DFT results

Formula & Case & Functional & Remark & Result \\
\hline
clean TiN(100) & Cl atom (bonded to In, and to Ti of the surface; one of 3 alike) of intact adsorbed InCl3, adsorbed at a surface density of 0.86 × 10¹⁴ per cm² & r2SCAN on r2SCAN+rVV10 geometries & partly dissociated, with a bond stretched by over 18% & Bader charge of Cl (ground state) -0.72 e; Bader charge of Cl (with the core hole, counting its charge) -0.04 e; adsorbate's gain of Bader electrons with the core hole (which overstates the charge transfer) 0.36; range of the initial-state Cl 2p3/2 shifts over the like atoms (highest less lowest) 0.06 eV \\
clean InP(110) & Cl atom (bonded to In of the surface) of reacted SiHCl3 (split into Cl2HSi (on P) and Cl (on In)), adsorbed at a surface density of 0.68 × 10¹⁴ per cm² & r2SCAN on r2SCAN+rVV10 geometries & other products may be lower & Bader charge of Cl (ground state) -0.64 e; Bader charge of Cl (with the core hole, counting its charge) 0.06 e; adsorbate's gain of Bader electrons with the core hole (which overstates the charge transfer) 0.26 \\
clean Cu$_2$O(111) & Cl atom (bonded to Cu of the surface) of reacted Si(nPr)Cl3 (split into C3H7Cl2Si (on Cu and O) and Cl (on Cu)), adsorbed at a surface density of 0.81 × 10¹⁴ per cm² & r2SCAN on r2SCAN+rVV10 geometries & another termination may be more stable; the surface is metastable, as it has a lower form; includes a rearrangement of the slab; other products may be lower & Bader charge of Cl (ground state) -0.59 e; Bader charge of Cl (with the core hole, counting its charge) 0.03 e; adsorbate's gain of Bader electrons with the core hole (which overstates the charge transfer) 0.32 \\
Ir(111) surface with a 1/4 ML (2×2) oxygen overlayer in fcc hollow sites & Cl atom (in Cl3MoO; bonded to Mo; one of 2 alike) of reacted MoOCl4 (split into Cl3MoO (on Ir and O) and Cl (on Ir)), adsorbed at a surface density of 0.98 × 10¹⁴ per cm² & r2SCAN on r2SCAN+rVV10 geometries & other products may be lower & Bader charge of Cl (ground state) -0.45 e; Bader charge of Cl (with the core hole, counting its charge) 0.06 e; adsorbate's gain of Bader electrons with the core hole (which overstates the charge transfer) 0.79; range of the initial-state Cl 2p3/2 shifts over the like atoms (highest less lowest) 0.13 eV \\
bare bixbyite In2O3(111) & Cl atom (in Cl2HSi; bonded to Si; Cl-Si 2.11 Å) of reacted SiHCl3 (split into Cl2HSi (on O) and Cl (on In)), coverage 0.56 per nm² & r2SCAN on r2SCAN+rVV10 geometries & other products may be lower & Bader charge of Cl (ground state) -0.76 e; Bader charge of Cl (with the core hole, counting its charge) -0.01 e; adsorbate's gain of Bader electrons with the core hole (which overstates the charge transfer) 0.15 \\
AlN(0001) with its top Al layer fully capped by OH and H$_2$O in a 3:1 ratio & Cl atom (no bond to the surface; accepting 3 H bonds from O) of reacted HCl (split into Cl (with no bond to the surface) and H (on O)), adsorbed at a surface density of 1.00 × 10¹⁴ per cm² & r2SCAN on r2SCAN+rVV10 geometries & the slab has an unscreened polarization field; the surface is metastable, as it has a lower form; other products may be lower & Bader charge of Cl (ground state) -0.71 e; Bader charge of Cl (with the core hole, counting its charge) 0.07 e; adsorbate's gain of Bader electrons with the core hole (which overstates the charge transfer) 0.22 \\
single Cl atom inserted into amorphous Ru$_{72}$B$_{28}$ & single periodic cell, energetically preferred site, surrounded by Ru at 2.24, 2.27, 2.30, 2.39, 2.68 Å & DFT (r2SCAN) & a most stable site has a host atom moved to another place, and a lower one may have been missed; a learned potential made the glass & Bader charge of Cl -0.49 e; rough partial volume of Cl 14.9 Å³; largest displacement of a host atom (one of B) 2.73 Å \\
MgO with a hydroxylated (111) face carrying bridging OH at an areal density of 13.1 nm⁻² & Cl atom (bonded to Zr; accepting an H bond from O; one of 4 alike) of intact adsorbed ZrCl4, adsorbed at a surface density of 1.09 × 10¹⁴ per cm² & r2SCAN on r2SCAN+rVV10 geometries & - & Bader charge of Cl (ground state) -0.67 e; Bader charge of Cl (with the core hole, counting its charge) 0.05 e; adsorbate's gain of Bader electrons with the core hole (which overstates the charge transfer) 0.18; range of the initial-state Cl 2p3/2 shifts over the like atoms (highest less lowest) 0.07 eV \\